With DFT (r2SCAN), we obtain for La2InSbO7 (Imma) a valence-band separation Ev1 − Ev2 of 0.37 eV. Calculations on CsAuS2 (P4/mbm) with r²SCAN+rVV10 yield an energy above hull (E_hull) of 0.0 meV atom⁻¹, a cohesive energy of the solid of 3.40 eV/atom, a theoretical density of 5.75 g/cc and an E_form (SOC) of -0.726 eV/atom.